CdSi0.35Sn0.65As2 [I-42d, No. 122], random-alloy phase | r²SCAN+rVV10 | volume: 26.4 Å3/atom
Cs2Bi2MnS5(100) surface [Pnma, No. 62], terminated by Cs over Cs and S | r²SCAN+rVV10 | sphere-integrated magnetic moment of the topmost manganese atoms: 4.11 Bohr magnetons